Calculations on a single gas-phase pair of neutral Ni and Xe atoms (collision: head-on, energy: CM frame, electronic state: lowest found) with scalar-relativistic r2SCAN (remark: not checked against measurements) yield a classical turning point at 1000 eV of 0.633 angstrom and a classical turning point at 3000 eV of 0.4544 angstrom.
With scalar-relativistic CCSD(T), we obtain for a single gas-phase pair of neutral Zn and Zr atoms (collision: head-on, energy: CM frame, electronic state: lowest found) (remark: not checked against measurements) a classical turning point at 1 eV of 2.224 angstrom, a classical turning point at 30 eV of 1.353 angstrom, a classical turning point at 100 eV of 1.059 angstrom, a classical turning point at 300 eV of 0.819 angstrom, a classical turning point at 1000 eV of 0.608 angstrom and a classical turning point at 3000 eV of 0.4273 angstrom.
With scalar-relativistic PBE0, we obtain for a single gas-phase pair of neutral P and Os atoms (collision: head-on, energy: CM frame, electronic state: lowest found) (remark: not checked against measurements) a classical turning point at 1000 eV of 0.577 angstrom and a classical turning point at 3000 eV of 0.4061 angstrom.
Calculations on a single gas-phase pair of neutral Ne and P atoms (collision: head-on, energy: CM frame, electronic state: lowest found) with scalar-relativistic ωB97M-V (remark: not checked against measurements) yield a classical turning point at 1 eV of 2.144 angstrom, a classical turning point at 3 eV of 1.713 angstrom, a classical turning point at 10 eV of 1.278 angstrom, a classical turning point at 30 eV of 1.013 angstrom, a classical turning point at 100 eV of 0.774 angstrom and a classical turning point at 300 eV of 0.571 angstrom.
With scalar-relativistic ωB97M-V, we obtain for a single gas-phase pair of neutral Be and Xe atoms (collision: head-on, energy: CM frame, electronic state: lowest found) (remark: not checked against measurements) a classical turning point at 1 eV of 2.424 angstrom, a classical turning point at 3 eV of 1.951 angstrom, a classical turning point at 10 eV of 1.528 angstrom, a classical turning point at 30 eV of 1.204 angstrom, a classical turning point at 100 eV of 0.859 angstrom and a classical turning point at 300 eV of 0.605 angstrom.
Calculations on a single gas-phase pair of neutral Sc and Ta atoms (collision: head-on, energy: CM frame, electronic state: lowest found) with scalar-relativistic MP2 (remark: not checked against measurements; lacks spin-orbit coupling, which matters here; far from CCSD(T), as second order isn't enough) yield a classical turning point at 1 eV of 1.731 angstrom, a classical turning point at 3 eV of 1.641 angstrom, a classical turning point at 10 eV of 1.489 angstrom and a classical turning point at 30 eV of 1.303 angstrom.
Calculations on a single gas-phase pair of neutral Zn and Ru atoms (collision: head-on, energy: CM frame, electronic state: lowest found) with scalar-relativistic PBE0 (remark: not checked against measurements) yield a classical turning point at 1000 eV of 0.611 angstrom and a classical turning point at 3000 eV of 0.4384 angstrom.
Calculations on a single gas-phase pair of neutral In and Os atoms (collision: head-on, energy: CM frame, electronic state: lowest found) with scalar-relativistic MP2 (remark: not checked against measurements) yield a classical turning point at 300 eV of 0.989 angstrom.
With scalar-relativistic Hartree-Fock, we obtain for a single gas-phase pair of neutral Br and La atoms (collision: head-on, energy: CM frame, electronic state: lowest found) (remark: not checked against measurements) a classical turning point at 1000 eV of 0.692 angstrom and a classical turning point at 3000 eV of 0.4865 angstrom.
With scalar-relativistic LDA, we obtain for a single gas-phase pair of neutral Cs and Bi atoms (collision: head-on, energy: CM frame, electronic state: lowest found) (remark: not checked against measurements) a classical turning point at 300 eV of 1.067 angstrom, a classical turning point at 1000 eV of 0.796 angstrom and a classical turning point at 3000 eV of 0.583 angstrom.
Calculations on a single gas-phase pair of neutral Mg and Cr atoms (collision: head-on, energy: CM frame, electronic state: lowest found) with scalar-relativistic Hartree-Fock (remark: not checked against measurements) yield a classical turning point at 1 eV of 2.327 angstrom, a classical turning point at 3 eV of 1.946 angstrom, a classical turning point at 10 eV of 1.516 angstrom, a classical turning point at 30 eV of 1.197 angstrom, a classical turning point at 100 eV of 0.905 angstrom and a classical turning point at 300 eV of 0.637 angstrom.
With scalar-relativistic Hartree-Fock, we obtain for a single gas-phase pair of neutral H and La atoms (collision: head-on, energy: CM frame, electronic state: lowest found) (remark: not checked against measurements) a classical turning point at 1000 eV of 0.217 angstrom and a classical turning point at 3000 eV of 0.1161 angstrom.
With scalar-relativistic Hartree-Fock, we obtain for a single gas-phase pair of neutral S and Ar atoms (collision: head-on, energy: CM frame, electronic state: lowest found) (remark: not checked against measurements) a classical turning point at 1 eV of 2.470 angstrom, a classical turning point at 3 eV of 2.001 angstrom, a classical turning point at 10 eV of 1.516 angstrom, a classical turning point at 30 eV of 1.241 angstrom, a classical turning point at 100 eV of 0.966 angstrom and a classical turning point at 300 eV of 0.688 angstrom.
Calculations on a single gas-phase pair of neutral Be and Tl atoms (collision: head-on, energy: CM frame, electronic state: lowest found) with scalar-relativistic ωB97M-V (remark: not checked against measurements; lacks spin-orbit coupling, which matters here) yield a classical turning point at 1 eV of 1.945 angstrom, a classical turning point at 3 eV of 1.727 angstrom, a classical turning point at 10 eV of 1.413 angstrom, a classical turning point at 30 eV of 1.125 angstrom, a classical turning point at 100 eV of 0.843 angstrom and a classical turning point at 300 eV of 0.615 angstrom.
With scalar-relativistic LDA, we obtain for a single gas-phase pair of neutral Li and Re atoms (collision: head-on, energy: CM frame, electronic state: lowest found) (remark: not checked against measurements) a classical turning point at 300 eV of 0.533 angstrom, a classical turning point at 1000 eV of 0.3498 angstrom and a classical turning point at 3000 eV of 0.2198 angstrom.
With scalar-relativistic CCSD(T), we obtain for a single gas-phase pair of neutral He and Ir atoms (collision: head-on, energy: CM frame, electronic state: lowest found) (remark: not checked against measurements; lacks spin-orbit coupling, which matters here) a classical turning point at 1 eV of 1.740 angstrom, a classical turning point at 3 eV of 1.315 angstrom, a classical turning point at 10 eV of 1.091 angstrom, a classical turning point at 30 eV of 0.887 angstrom and a classical turning point at 100 eV of 0.661 angstrom.